{"formula": "Cd₄PbSe₅", "sg": "No. 44", "xc": "PBEsol", "enthalpy of formation [eV per atom]": -0.5}
{"formula": "K2Cd2STe2", "sg": "C2/m", "xc": "r2SCAN", "enthalpy of formation [eV per atom]": -1.0}